Calculated properties

1. MgBi2O6 (space group P-31m): GGA-PBEsol (remark: doubtful: the gap is so narrow that the bands may be inverted) hole mass (harmonic mean over directions) 3.461 m_e
2. rhombohedral KNbO3 (space group R3m), -4.5% biaxial strain in the (11-20) plane, other dimensions held: r²SCAN calculated band gap 2.38 eV
3. GeSi8Sn3 (space group Cm, monoclinic): GGA-PBEsol volume 25.1 Å³/atom
4. La2Mn17 (space group R-3m, rhombohedral): PET-OMat-S (machine-learned potential) elastic constant C44 62.04 GPa, Poisson's ratio (Hill average) 0.263, longitudinal speed of sound in a polycrystal 4.945 km/s, transverse speed of sound in a polycrystal 2.806 km/s, elastic Debye temperature 388.6 K
5. As3La2NiRh4 (space group P-4m2, tetragonal): LDA (remark: doubtful) largest spin moment on one atom 0.012 μB
6. Co4Ga3Zn (space group P4/mmm, tetragonal): PET-OMat-S (machine-learned potential) shear modulus (Hill average) 78.11 GPa, Young's modulus (Hill average) 203.2 GPa, elastic constant C11 231.6 GPa, elastic constant C12 143.4 GPa, elastic constant C13 135.9 GPa, elastic constant C33 235.8 GPa
7. CoFePt (space group P6_3/mmc, hexagonal): LDA density of states within about 0.2 eV of the Fermi level 0.574 states/eV per atom, spin polarisation near the Fermi level -47.26 %, largest spin moment on one atom 2.669 μB
8. BeHg3S2Se2 (space group R3m): r²SCAN+rVV10 (remark: doubtful: it includes the strain energy of another functional's geometry) energy of formation -0.31 eV/atom